AuSn [P21/m] was studied in r2SCAN, where its field gradient Vzz (Au) equals 7.06 ×10²¹ V/m², its field gradient's asymmetry (Au) equals 0.69, its quadrupole coupling size (Au) equals 93.4 MHz and its highest NQR line (Au) equals 50.2 MHz.

Mn2NbSe6 [C2/m] was studied in r2SCAN + spin-orbit coupling, where its orbital moments (spins along [−0.46 0 1], Mn) equals 0.030 μB, its orbital moments (spins along [−0.46 0 1], Nb) equals -0.010 μB and its orbital moments (spins along b, Mn) equals 0.028 μB.

Within r2SCAN+rVV10, YInSe$_3$ [R3m] is found to have a rms displacement along one axis at 298 K (Y) of 0.101 Å, a rms displacement along one axis at 298 K (In) of 0.114 Å and a rms displacement along one axis at 298 K (Se) of 0.107 Å.

Within r2SCAN+rVV10, orthorhombic Pd$_7$Se$_4$(100) grown on tetragonal BaSe$_3$(001) (remark: this method failed a lab check: work of separation) is found to have a work of separation of 1.18 J/m².

Within r2SCAN, cattierite (CoS$_2$) is found to have a lowest plasmon of 22.86 eV.

Within r2SCAN, a neutral Si vacancy in YNi2Si [Pnma] (Si-rich) (remark: ends as Ni on Si's site beside a vacancy of Ni) is found to have a defect formation energy of 2.91 eV.

Within r2SCAN + spin-orbit coupling, ScRhSi$_2$ [Pnma] (remark: The undoped crystal's own electrons and holes change the coefficient by 10 μV/K or more up to 10²¹ per cm³ at 300 K, up to 10²¹ at 600 K and up to 10²¹ at 900 K, and the second set's often at heavier doping and lower temperature too. Those values hang on the overlap, and on giving electrons and holes the same relaxation time. HSE06 gives these bands no gap) is found to have a undoped Seebeck coefficient (a, 300 K) of -3 μV/K, a undoped Seebeck coefficient (a, 600 K) of -2 μV/K and a undoped Seebeck coefficient (a, 900 K) of 2 μV/K.

Sb at the Zr position (Sb$_{\mathrm{Zr}}$) in baddeleyite (ZrO$_2$) was studied in DD-RSH-CAM, where its transition level above valence band (+1/-1) equals 3.88 eV and its transition level below conduction band (+1/-1) equals 2.43 eV.

Recoil-free γ-ray resonance absorption by gold-197 in La$_8$CoRhAu$_2$ [P2/m] was studied in r2SCAN, where its quadrupole splitting (Au) equals -2.48 mm/s, its field gradient Vzz (Au) equals -23.3 ×10²¹ V/m² and its field gradient's asymmetry (Au) equals 0.09.

Mn$_2$Ge [I4/mmm] was studied in r2SCAN + spin-orbit coupling, where its magnetic anisotropy constant equals 0.44 MJ/m³, its magnetic anisotropy energy equals 0.061 meV per magnetic atom, its magnetic anisotropy field equals 1.5 T, its magnetic hardness parameter equals 1.03 and its bound on the energy product equals 103 kJ/m³.

O on the N site (O$_{\mathrm{N}}$) in Ba$_2$CaC$_6$O$_6$N$_6$ [R$\bar{3}$] (μ$_i$ fixed by the host's decomposition phases) was studied in r2SCAN with HSE06 band edges, where its formation energy with Fermi level at valence band top (charge +1) equals -1.44 eV.

Cu$_2$AlSnSe$_4$ [I$\bar{4}$2m] was studied in r2SCAN, where its shear modulus equals 8.8 GPa, its Young's modulus equals 25.2 GPa and its universal anisotropy index equals 19.

Sc$_2$MgMn [P4/mmm] was studied in r2SCAN + spin-orbit coupling, where its magnetic anisotropy constant equals -0.13 MJ/m³ and its magnetic anisotropy energy equals -0.071 meV per magnetic atom.

rhombohedral Ga$_2$O$_3$(0001) grown on cubic C(111) was studied in r2SCAN+rVV10, where its shortest distance across equals 2.54 Å.

YOF [Pnma] was studied in r2SCAN, where its mean linear thermal expansion (100 K) equals 3.3 ppm/K, its mean linear thermal expansion (200 K) equals 7.2 ppm/K, its mean linear thermal expansion (300 K) equals 8.9 ppm/K, its mean linear thermal expansion (400 K) equals 9.6 ppm/K, its mean linear thermal expansion (500 K) equals 10.0 ppm/K and its mean linear thermal expansion (700 K) equals 10.3 ppm/K.

Sr2AuSi [Amm2] was studied in r2SCAN, where its field gradient Vzz (Au) equals -42.4 ×10²¹ V/m², its field gradient's asymmetry (Au) equals 0.06, its quadrupole coupling size (Au) equals 561 MHz and its highest NQR line (Au) equals 281 MHz.